{"compound": "wurtzite gallium(III) nitride", "system": "technetium dopant on a gallium site, charge state +2, S = 1, approximately C_3v symmetry", "method": "DD-PBE0 on HSE06 geometries", "spin population summed over all Ga atoms [electrons]": 0.16, "spin population summed over all N atoms [electrons]": 0.43, "spin population summed over all Tc atoms [electrons]": 1.42}